First-principles data

Si [No. 227], H_i at the Frank partial (vacancy type), Burgers vector 1/3⟨111⟩, line along ⟨110⟩, fault plane (111), core structure: 5/7 ring, with every atom fourfold, one defect per 15.4 Å of line | HSE06 on r²SCAN geometries (remark: not checked against measurements) | stable q (core site, EF − EV = Eg/2) 0.00 e | equilibrium charge state q in the bulk for EF = E_VBM + Eg/2 1 e | (+1/0) transition level above the bulk valence band maximum for the defect at the dislocation core 0.55 eV | (0/-1) transition level above the bulk valence band maximum for the defect at the dislocation core 0.69 eV | Fermi level above the bulk VBM at which the defect in the bulk changes between charge states +1 and -1 0.81 eV
indium phosphide (InP) [No. 216], In-site Si at the In core of the 90° Lomer dislocation, Burgers vector 1/2⟨110⟩, line along ⟨110⟩, glide plane (001), core structure: 5/7 ring, one defect per 16.7 Å of line | HSE06 on r²SCAN geometries (remark: not checked against measurements; the crystal between the cell's cores is strongly sheared) | stable q (core site, EF − EV = Eg/2) 1 e | equilibrium charge state q in the bulk for EF = E_VBM + Eg/2 1 e
C1 Si1 [No. 186], substitutional Fe on the Si site at the C core of the basal 30° Shockley partial dislocation, 4H polytype, Burgers vector 1/3⟨1-100⟩, line along ⟨11-20⟩, glide plane (0001), core structure: glide set, with its core atoms paired along the line, one defect per 12.3 Å of line | HSE06 on r²SCAN geometries (remark: not checked against measurements) | stable q (core site, EF − EV = Eg/2) -1 e | equilibrium charge state q in the bulk for EF = E_VBM + Eg/2 -1 e | (0/-1) transition level above the bulk valence band maximum for the defect at the dislocation core 1.44 eV | Fermi level above the bulk VBM at which the defect in the bulk changes between charge states +2 and +1 0.07 eV | Fermi level above the bulk VBM at which the defect in the bulk changes between charge states +1 and 0 0.41 eV | Fermi level above the bulk VBM at which the defect in the bulk changes between charge states 0 and -1 0.88 eV
Ta interstitial in a-In2O3, Fermi level in the centre of the gap | DD-PBE0 on r²SCAN geometries (remark: not checked against measurements; a learned potential made the glass; the cell was lower at charge +3 and +4, which isn't counted) | ground-state charge state 5 e
Rh interstitial in a-Ta2O5, Fermi level in the centre of the gap | DD-PBE0 on r²SCAN geometries (remark: not checked against measurements; a learned potential made the glass) | ground-state charge state 3 e
zinc oxide (ZnO) [No. 186], V_O at the c-screw threading dislocation along [0001], b = [0001], line direction [0001], lowest-energy core found, one defect every 10.4 Å along the line | HSE06 on r²SCAN geometries (remark: not checked against measurements) | stable q (core site, EF − EV = Eg/2) 2 e | equilibrium charge state q in the bulk for EF = E_VBM + Eg/2 2 e | (+2/0) transition level above the bulk valence band maximum for the defect at the dislocation core 2.10 eV | Fermi level above the bulk VBM at which the defect in the bulk changes between charge states +2 and 0 1.62 eV
Ge [No. 227], substitutional Hf on the Ge site at the Lomer dislocation core, Burgers vector 1/2⟨110⟩, line along ⟨110⟩, glide plane (001), core structure: 5/7 ring, one defect per 16.1 Å of line | HSE06 on r²SCAN geometries (remark: not checked against measurements; an electronic state is unsure; the crystal between the cell's cores is strongly sheared) | most stable charge state at the dislocation core with the Fermi level 12% of the way up the gap 0.00 e | ground-state charge of the defect in bulk material away from the dislocation, Fermi level 12% of the gap above the valence band edge 0.00 e
low-density amorphous SiO2 with a single Rh interstitial, Fermi level in the centre of the gap | r²SCAN+rVV10 on r²SCAN geometries (remark: not checked against measurements; the glass is a bond-switching model) | ground-state charge state 1 e